| crystal | space group | method | result |
|---|---|---|---|
| YP3O9 | #9 | r²SCAN | highest linear electro-optical (Pockels) coefficient 0.98 pm/V; maximum electro-optic figure of merit n³r 3.68 pm/V; highest n³r normalized by the relative permittivity in the field direction 0.65 pm/V |
| Na3SrCO7P | #4 | r²SCAN | highest linear electro-optical (Pockels) coefficient 1.26 pm/V; maximum electro-optic figure of merit n³r 4.55 pm/V; highest n³r normalized by the relative permittivity in the field direction 0.46 pm/V |
| Zn2CdMgTe4 | #121 | r2SCAN and r2SCAN+rVV10 | highest linear electro-optical (Pockels) coefficient 4.15 pm/V; maximum electro-optic figure of merit n³r 75.3 pm/V; highest n³r normalized by the relative permittivity in the field direction 7.87 pm/V |
| WTaAgO6 | #146 | r²SCAN | highest linear electro-optical (Pockels) coefficient 56.3 pm/V; maximum electro-optic figure of merit n³r 762 pm/V; highest n³r normalized by the relative permittivity in the field direction 15.0 pm/V |
| VInMg2N4 | #31 | r²SCAN | highest linear electro-optical (Pockels) coefficient 1.41 pm/V; maximum electro-optic figure of merit n³r 21.7 pm/V; highest n³r normalized by the relative permittivity in the field direction 1.68 pm/V |
| NbScMg2O6 | #146 | r²SCAN | highest linear electro-optical (Pockels) coefficient 13.3 pm/V; maximum electro-optic figure of merit n³r 110 pm/V; highest n³r normalized by the relative permittivity in the field direction 5.64 pm/V |
| TiBi2O5 | #36 | r²SCAN | highest linear electro-optical (Pockels) coefficient 6.47 pm/V; maximum electro-optic figure of merit n³r 73.9 pm/V; highest n³r normalized by the relative permittivity in the field direction 1.99 pm/V |
| Al4SrO7 | #31 | r²SCAN | highest linear electro-optical (Pockels) coefficient 4.18 pm/V; maximum electro-optic figure of merit n³r 18.3 pm/V; highest n³r normalized by the relative permittivity in the field direction 1.66 pm/V |
| GaCu2BiSe4 | #121 | r2SCAN and r2SCAN+rVV10 | highest linear electro-optical (Pockels) coefficient 2.27 pm/V; maximum electro-optic figure of merit n³r 76.8 pm/V; highest n³r normalized by the relative permittivity in the field direction 4.53 pm/V |
| chalcopyrite SnZnP2 | - | r²SCAN | highest linear electro-optical (Pockels) coefficient 2.88 pm/V; maximum electro-optic figure of merit n³r 98.8 pm/V; highest n³r normalized by the relative permittivity in the field direction 7.71 pm/V |
| Al2GaCu3Se6 | #5 | r²SCAN | highest linear electro-optical (Pockels) coefficient 2.10 pm/V; maximum electro-optic figure of merit n³r 45.1 pm/V; highest n³r normalized by the relative permittivity in the field direction 4.63 pm/V |
| RhPS | #29 | r²SCAN | highest linear electro-optical (Pockels) coefficient 0.82 pm/V; maximum electro-optic figure of merit n³r 48.9 pm/V; highest n³r normalized by the relative permittivity in the field direction 2.64 pm/V |
| BaSrMgP2 | Cmc21 | r2SCAN and r2SCAN+rVV10 | highest linear electro-optical (Pockels) coefficient 4.17 pm/V; maximum electro-optic figure of merit n³r 81.9 pm/V; highest n³r normalized by the relative permittivity in the field direction 5.64 pm/V |
| Ca8N4S | #216 | r²SCAN | highest linear electro-optical (Pockels) coefficient 3.06 pm/V; maximum electro-optic figure of merit n³r 63.9 pm/V; highest n³r normalized by the relative permittivity in the field direction 4.22 pm/V; refractive index n 2.755 |
| Ga4HgP4Se | #160 | r²SCAN | highest linear electro-optical (Pockels) coefficient 5.98 pm/V; maximum electro-optic figure of merit n³r 181 pm/V; highest n³r normalized by the relative permittivity in the field direction 12.5 pm/V |
| IrAsS | #29 | r²SCAN | highest linear electro-optical (Pockels) coefficient 0.26 pm/V; maximum electro-optic figure of merit n³r 13.3 pm/V; highest n³r normalized by the relative permittivity in the field direction 0.78 pm/V |
| Sn2CaSrO6 | #31 | r²SCAN | highest linear electro-optical (Pockels) coefficient 0.55 pm/V; maximum electro-optic figure of merit n³r 4.34 pm/V; highest n³r normalized by the relative permittivity in the field direction 0.30 pm/V |
| BiTeI | #156 | r2SCAN and r2SCAN+rVV10 | highest linear electro-optical (Pockels) coefficient 12.4 pm/V; maximum electro-optic figure of merit n³r 415 pm/V; highest n³r normalized by the relative permittivity in the field direction 15.9 pm/V |
| Nd4Na5Ge4O16F | #82 | r²SCAN | highest linear electro-optical (Pockels) coefficient 0.68 pm/V; maximum electro-optic figure of merit n³r 3.82 pm/V; highest n³r normalized by the relative permittivity in the field direction 0.24 pm/V |
| GaCuGeTe4 | #82 | r2SCAN and r2SCAN+rVV10 | highest linear electro-optical (Pockels) coefficient 9.85 pm/V; maximum electro-optic figure of merit n³r 461 pm/V; highest n³r normalized by the relative permittivity in the field direction 30.9 pm/V |
| SnBeAg2S4 | #121 | r²SCAN | highest linear electro-optical (Pockels) coefficient 1.38 pm/V; maximum electro-optic figure of merit n³r 23.9 pm/V; highest n³r normalized by the relative permittivity in the field direction 2.39 pm/V |
| WSc2O6 | #150 | r²SCAN | highest linear electro-optical (Pockels) coefficient 0.96 pm/V; maximum electro-optic figure of merit n³r 10.6 pm/V; highest n³r normalized by the relative permittivity in the field direction 0.34 pm/V |
| KNO2 | Cm | r²SCAN | highest linear electro-optical (Pockels) coefficient 2.22 pm/V; maximum electro-optic figure of merit n³r 7.48 pm/V; highest n³r normalized by the relative permittivity in the field direction 1.81 pm/V |
| MgCu2SiS4 | #121 | r²SCAN | highest linear electro-optical (Pockels) coefficient 0.58 pm/V; maximum electro-optic figure of merit n³r 8.80 pm/V; highest n³r normalized by the relative permittivity in the field direction 1.07 pm/V |
| Zn2HgMgSe4 | #121 | r2SCAN and r2SCAN+rVV10 | highest linear electro-optical (Pockels) coefficient 5.66 pm/V; maximum electro-optic figure of merit n³r 93.6 pm/V; highest n³r normalized by the relative permittivity in the field direction 8.72 pm/V |
| AlInTe3 | #9 | r2SCAN and r2SCAN+rVV10 | highest linear electro-optical (Pockels) coefficient 17.0 pm/V; maximum electro-optic figure of merit n³r 431 pm/V; highest n³r normalized by the relative permittivity in the field direction 32.7 pm/V |
| Sc4Y3LaO12 | #6 | r²SCAN | highest linear electro-optical (Pockels) coefficient 0.70 pm/V; maximum electro-optic figure of merit n³r 6.34 pm/V; highest n³r normalized by the relative permittivity in the field direction 0.22 pm/V |
| C5H4MgN2O5 | #4 | r2SCAN and r2SCAN+rVV10 | highest linear electro-optical (Pockels) coefficient 2.23 pm/V; maximum electro-optic figure of merit n³r 9.87 pm/V; highest n³r normalized by the relative permittivity in the field direction 2.34 pm/V |
| Y5La3O12 | #1 | r²SCAN | highest linear electro-optical (Pockels) coefficient 0.50 pm/V; maximum electro-optic figure of merit n³r 3.83 pm/V; highest n³r normalized by the relative permittivity in the field direction 0.26 pm/V |
| Sn3Sr14As12 | #146 | r2SCAN and r2SCAN+rVV10 | highest linear electro-optical (Pockels) coefficient 2.57 pm/V; maximum electro-optic figure of merit n³r 75.1 pm/V; highest n³r normalized by the relative permittivity in the field direction 3.84 pm/V |
| niocalite NbCa7Si4O17F | - | r²SCAN | highest linear electro-optical (Pockels) coefficient 1.87 pm/V; maximum electro-optic figure of merit n³r 9.68 pm/V; highest n³r normalized by the relative permittivity in the field direction 0.73 pm/V |
| MoO3 | #7 | r2SCAN and r2SCAN+rVV10 | highest linear electro-optical (Pockels) coefficient 52.3 pm/V; maximum electro-optic figure of merit n³r 793 pm/V; highest n³r normalized by the relative permittivity in the field direction 31.0 pm/V |